Computed values

Within optB88-vdW//rev-vdW-DF2, the reaction 3 Ir(EtCp)(cod)(g) + 5 SiH3CH3(g) → Ir3Si5(s) + 3 cyclo[C(CHCH3)CHCHCHCH](g) + 3 CHCCCH(g) + 17/2 C2H2(g) + 23 H2(g) (cod: 1,5-cyclooctadiene) (remark: this method missed its lab check, putting depositions too far uphill) is found to have an electronic reaction energy of 35.93 eV, a reaction free energy with each gas at 1 bar (200 °C) of 11.16 eV, a reaction free energy with each gas at 1 bar (300 °C) of 6.95 eV and a reaction free energy with each gas at 1 bar (400 °C) of 2.66 eV.

The reaction PhCOOH → C7H5O2* + H* (by O-H scission, with the H going to the surface's N; PhCOOH = benzoic acid) on bare TiN(100) (1.16 nm² cell) was studied in r²SCAN+rVV10 (remark: a structure isn't fully relaxed), where its Bader charge of the reacting Ti atom at the transition state equals 1.87 e, its Bader charge of the reacting N atom at the transition state equals -1.78 e, its Bader charge of the reacting O atom at the transition state equals -1.23 e and its Bader charge of the reacting H atom at the transition state equals 0.55 e.

Within HSE06 on r²SCAN+rVV10 geometries, a 180° domain wall on the (100) plane of Pca2_1 Hf$_{0.5}$Zr$_{0.5}$O$_{2}$ (with the tetragonal pattern reversed and the polar layers in register, cations ordered in planes that alternate along b) (remark: not checked against measurements) is found to have a wall energy of 292.3 mJ/m² and a barrier for the whole wall to move one step (with oxygen crossing the cation plane) of 49.4 mJ/m².

The removal of one surface atom as SiO(g) on O-modified H:Si$_{0.5}$Ge$_{0.5}$(100)-(2×1) (3.3 O adsorbed per nm², initially one H per dimer atom) (periodic surface cell, 1.23 nm² in area) was studied in HSE06//r²SCAN+rVV10 (remark: not checked against measurements; a rebuilt layer, which a real surface needn't reach; an upper bound; one random arrangement of the alloy), where its removal energy (at the easiest site found, with any ligands taken from the surface) equals 4.01 eV.

Within RPBE, SiC in F$\bar{4}$3m (under [110] uniaxial tensile stress) is found to have a true tensile stress (at 30% tensile strain) of 50.9 GPa, a true tensile stress (at 32.5% tensile strain) of 50.7 GPa, a true tensile stress (at 35% tensile strain) of 50.1 GPa and a true tensile stress (at 37.5% tensile strain) of 48.9 GPa.

gaseous MnMe(CO)2 (name: dicarbonyl(methyl)manganese) was studied in PBE0-D3(BJ)//ωB97X-D3(BJ) (remark: the triplet is spin-contaminated, so the true gap may differ much), where its electronic energy of the triplet relative to the quintet equals 0.51 eV.

C$_\text{O}$ in HfO$_{2}$ in P4$_{2}$/nmc (at the chemical-potential limit giving the lowest formation energy, Δμ(C) = 0 eV, Δμ(O) = -4.55 eV (elemental references)) was studied in r²SCAN with HSE06 band edges (remark: not checked against measurements), where its formation energy with Fermi level at valence band top (charge +5) equals -12.64 eV, its formation energy with Fermi level at valence band top (charge +4) equals -9.48 eV, its formation energy with Fermi level at valence band top (charge +3) equals -6.14 eV, its formation energy with Fermi level at valence band top (charge +2) equals -2.53 eV, its formation energy with Fermi level at valence band top (charge +1) equals 0.26 eV and its formation energy with Fermi level at valence band top (charge 0) equals 3.58 eV.

An ordered monolayer of the alkyne C14H26 (R-C≡CH → RCC* + ½ H2, R = dodecyl) on unmodified cobalt (0001) (packing density 4.76 molecules/nm², 1 per supercell) was studied in BEEF-vdW on rev-vdW-DF2 geometries (remark: not checked against measurements), where its reaction energy per molecule (from the uncoated surface and the gas, negative if favourable) equals -2.09 eV and its work function of the uncoated surface equals 5.13 eV.

The reaction RuCpEt(CO)2 → Ru(C5H5)Et(CO)* + CO (RuCpEt(CO)2 = dicarbonyl(cyclopentadienyl)(ethyl)ruthenium) on a-WO$_{3}$ with 4.1 OH/nm² (W native oxide model) (1.46 nm² supercell, gas pressure 10 Pa) was studied in transition-state theory on r²SCAN+rVV10 (remark: this method missed its lab check on sticking probabilities; may be too low, as electrons probably enter the slab's coarsely sampled conduction band; one patch of a glass that a learned potential made; with estimated vibrations), where its log10 of the prefactor of the reaction from the adsorbed state in s⁻¹ (250 °C) equals 13.2 and its log10 of the rate constant of the reaction from the adsorbed state in s⁻¹ (250 °C) equals -5.2.

An O atom (bonded to 2 In and 1 Ga; to 3 In and 1 Ga without the defect; 2.90 Å from the defect) at interstitial H (charge -1; as a hydroxyl; nearest metals Ga at 2.4 Å, Zn at 2.4 Å, Ga at 2.6 Å, In at 2.8 Å and Zn at 2.9 Å) in a-In–Ga–Zn–O with cation ratio In:Ga:Zn = 2:2:1 was studied in r²SCAN (remark: not checked against measurements; a learned potential made the glass; it may ionize in a larger cell; metals trap two of the electrons, and in HSE06 such forms are almost never as stable as charge +1; without the cell's charged background, about 0.2 eV higher per unit of positive charge; with the core hole its sign may differ), where its initial-state O 1s binding-energy shift (relative to its element's mean in the defect-free film) equals -0.71 eV and its initial-state O 1s binding-energy shift (relative to the same atom without the defect) equals -0.72 eV.

Within r²SCAN + transition-state theory with r²SCAN vibrations, RhSi in Pnma (off-stoichiometric, +0.2 at.% Rh) (remark: this method missed its lab check on diffusion in compounds; a lower path may exist) is found to have a Arrhenius activation energy at 300 °C of the net-transport (not tracer) diffusivity of Si (along b) of 0.83 eV, a log10 of the net-transport (not tracer) diffusivity of Si in cm²/s at 100 °C (along b) of -17.8, a log10 of the net-transport (not tracer) diffusivity of Si in cm²/s at 300 °C (along b) of -13.9, a log10 of the net-transport (not tracer) diffusivity of Si in cm²/s at 400 °C (along b) of -12.8, a prefactor of the net-transport (not tracer) diffusivity of Si (along b) of 3e-07 cm²/s and an activation volume of the net-transport (not tracer) diffusivity of Si (along b) of 0.73 atomic volumes.

Within ωB97M-V//r²SCAN+rVV10, HNMe2 adsorbed on bare In0.5Ga0.5As(110) (non-dissociative adsorption, θ = 0.69 nm⁻²) (remark: the same calculation in r2SCAN+rVV10 missed its lab check; the alloy is an ordered stand-in) is found to have an adsorption energy (negative if bound) of -1.51 eV.

An O atom (bonded to 1 In, 1 Ga and 1 Zn; 2.83 Å from the defect) at an O vacancy (charge +2; the missing O was bonded to 2 In, 1 Ga and 1 Zn; nearest metals Zn at 2.2 Å, In at 2.5 Å, In at 2.6 Å, Ga at 3.0 Å and Ga at 3.3 Å) in amorphous InGaZnO4 of low density (5.53 g/cm³) was studied in r²SCAN (remark: such values missed their lab check; a learned potential made the glass; includes a lasting rearrangement of the glass), where its quadrupole coupling C_Q of ¹⁷O equals 5.45 MHz and its field-gradient asymmetry η equals 0.76.

An O atom (bonded to 3 In and 1 Zn; 3.24 Å from the defect) at interstitial H (charge -1; as a hydroxyl; nearest metals In at 2.6 Å, Zn at 2.7 Å, In at 2.7 Å, In at 2.7 Å and Zn at 2.8 Å) in amorphous ternary oxide containing indium and zinc in a mole ratio of 2 to 1 was studied in LAK on r²SCAN geometries (remark: such values missed their lab check; a learned potential made the glass; it may ionize in a larger cell; metals trap two of the electrons, and in HSE06 such forms are almost never as stable as charge +1), where its quadrupole coupling C_Q of ¹⁷O equals -3.02 MHz.

Within ωB97X-D3(BJ), gaseous Ru(PH3) (name: (phosphine)ruthenium) (remark: a species has a lower, rearranged form) is found to have a Hirshfeld charge on the Ru atom of -0.01 e, a Hirshfeld charge on the phosphine ligand of 0.01 e, a Hirshfeld spin population on the Ru atom of 2.02 and a Hirshfeld spin population on the phosphine ligand of -0.01.

*SiHN(CH$_{3}$)$_{2}$ → *N(CH$_{3}$)$_{2}$ + *SiH on the Si-terminated (112) facet of tetragonal-phase WSi$_{2}$ was studied in optB88-vdW//rev-vdW-DF2 (remark: the same calculation in rev-vdW-DF2 missed its lab check; the surface itself rearranges), where its activation barrier from the adsorbed reactant equals 0.06 eV.

An O atom (bonded to 3 In and 1 Zn; 3.09 Å from the defect) at interstitial H (charge -1; as H on metal; nearest metals Zn at 1.6 Å, In at 1.8 Å, In at 3.0 Å, Ga at 3.2 Å and In at 3.2 Å) in a-In–Ga–Zn–O with cation ratio In:Ga:Zn = 4:1:1 was studied in HSE06 on r²SCAN geometries (remark: such values missed their lab check; a learned potential made the glass; usually not the lowest form at this charge), where its quadrupole coupling C_Q of ¹⁷O equals 4.58 MHz.

the reaction of H$_{2}$O$_{2}$ with Ge(OH)$_{2}$(SiH$_{3}$)$_{2}$ in water to give Ge(OH)$_{2}$(OOH)(SiH$_{3}$) and SiH$_{4}$ (1 M undissociated species in pure water, implicit solvent only) was studied in PBE0-D3(BJ)/SMD//B3LYP-D4 (remark: checked against only a few measurements), where its Gibbs energy of reaction at 25 °C equals -13.9 kJ/mol.

Within PBE0-D3(BJ)//ωB97X-D3(BJ), gas-phase ligand exchange between Ni(CH2CHCH2)Cp and SiH$_{2}$Cl$_{2}$ to form NiHCp and SiHCl$_{2}$CH$_{2}$CHCH$_{2}$ (remark: not checked against measurements; the saddle lies below the separated products) is found to have an activation enthalpy at 298 K (from separated reactants, triplet path) of 57.3 kJ/mol.

gaseous BCl2I (name: dichloroiodoborane) was studied in ωB97X-D3(BJ), where its B-Cl distance (center to ligand) equals 1.735 Å, its B-I distance equals 2.108 Å, its Cl-B-Cl angle equals 120 degrees and its Cl-B-I angle equals 120 degrees.

Within r²SCAN+rVV10, pseudomorphic Os on clean W-terminated WC(0001) (3 ML film) is found to have a work function of 5.18 eV, a shortest distance from the first layer to substrate W of 2.76 Å, a Bader charge per atom of the first layer of -0.37 e, a magnitude of the top layer's Hirshfeld spin moment per atom of 0.00 μB and a top layer's d-band centre relative to the Fermi level of -1.61 eV.

Mo adatom on free-standing single-layer hexagonal BN with a four-atom vacancy (one N plus its three nearest neighbours) whose 6 rim atoms are singly H-terminated (where the adatom comes to rest) was studied in r²SCAN+rVV10, where its Bader charge of Mo equals 0.09 e, its Hirshfeld moment of Mo equals 5.62 μB, its net spin moment equals 6 μB and its shortest Mo-B distance equals 3.10 Å.

Within r²SCAN+rVV10, polar orthorhombic (Pca21) HfO2 with B on 6.25% of the cation sites and compensating vacancies on 1.56% of the O sites (stress-free, one quasi-random Hf30B2O63 cell, uniform polarization reversal with oxygen crossing the cation planes, through Pbcm) is found to have a mean travel of the anions relative to the cations of 0.753 Å and an effective charge of an anion over its travel of -2.02 e.

CH$_{3}$CCCCH* + O* -> CH$_{2}$CCCCH* + OH* on Mo (110) was studied in rev-vdW-DF2, where its C-H distance in the transition state (breaking bond) equals 1.50 Å, its H-O distance in the transition state (forming bond) equals 1.17 Å, its magnitude of the transition state's imaginary frequency (rigid slab) equals 1110 cm-1, its net Bader charge on the adsorbate in the transition state equals -2.69 e and its zero-point correction to the forward barrier equals -0.15 eV.

Within r²SCAN, S$_\text{O}$ in alpha-Al$_{2}$O$_{3}$ (net spin moment: 1 μB for charge +3, 0 μB for charge +2, metastable defect configuration for charge +3) (remark: one charge is never the lowest (negative U); one charge would lose its carrier to a band; from an extrapolated curve; such barriers missed their lab check, and real ones can be far lower) is found to have a Marcus capture barrier (hole capture at charge +2) of 0.43 eV.

the reaction Al(EtCp)I* → Al(EtCp)* + I* on Al/Ir-terminated IrAl(110) was studied in RPBE//rev-vdW-DF2 (remark: the barrier may be far too high, as the path may not begin at the reactant's lowest pose; no saddle, as the path falls straight to the products), where its energy of the proposed path's top above the adsorbed reactant equals 0.08 eV.

Diffusion of Ti-site Nb via Ti vacancies in C54-TiSi$_{2}$ (path: the lowest for long-range travel) was studied in RPBE (remark: a rival form or path lies close; not checked against measurements), where its lowest principal value of the saddle's elastic dipole less the ground state's orientation average (positive if it expands the crystal) equals 0.4 eV, its middle principal value of the saddle's elastic dipole less the ground state's orientation average (positive if it expands the crystal) equals 9.2 eV and its highest principal value of the saddle's elastic dipole less the ground state's orientation average (positive if it expands the crystal) equals 16.1 eV.

Within rev-vdW-DF2, AlClF$_{2}$(a) → AlF$_{2}$(a) + Cl(a) on the Al-terminated (110) face of Al$_{3}$Ta (remark: this method puts whole depositions too far uphill) is found to have a reaction energy (each species adsorbed separately) of 0.69 eV.

Within r²SCAN+rVV10, one CO molecule in OSG (SiCOH) with two methyl groups per three Si atoms (modeled as Si$_{27}$C$_{18}$O$_{45}$H$_{54}$) (site of lowest insertion energy in one supercell, nearest atom of the unperturbed glass 3.08 Å from its center, tightest contact O–H 2.95 Å) (remark: not checked against measurements; the glass is a bond-switching model) is found to have a solution energy (from the free gas, negative if bound) of -0.20 eV and a zero-point correction to the solution energy of 0.01 eV.

Within B2GP-PLYP-D3(BJ)//ωB97X-D3(BJ), the gas-phase dissociative electron attachment e⁻ + Rh(acac)(C2H4) → Rh(C2H4) + acac⁻ (acac: acetylacetonato) (remark: not checked against measurements) is found to have a thermochemical threshold energy at 0 K of 0.73 eV.

Within CCSD(T)//ωB97X-D3(BJ), the dissociative (e,2e) reaction of gas-phase GaH$_{3}$(C$_{2}$H$_{4}$) leading to neutral GaH$_{2}$(C$_{2}$H$_{4}$) and the H⁺ ion (remark: not checked against measurements) is found to have a thermochemical threshold energy at 0 K of 16.62 eV.

Within HSE06-D3(BJ)//r²SCAN+rVV10, the ligand transfer F* + Al(CH3)3 → CH3* + AlF(CH3)2, which hands CH3 to the added Al atom (originally bonded to 5 F) on α-AlF3(01-12) with one added AlF3 unit (1.92 nm² cell) (remark: r2SCAN+rVV10 missed its lab check on barriers; a higher saddle may lie on the way; much of the barrier may be the way back from a partly reacted state; the barrier may be largely the molecule's release from another site) is found to have an activation barrier (from the adsorbed state) of 1.49 eV, a transition-state energy (relative to the separated reactants) of -0.35 eV, a reverse barrier (from the adsorbed products) of 1.99 eV and an overall barrier (largest rise from any state to a later one, desorption included) of 2.01 eV.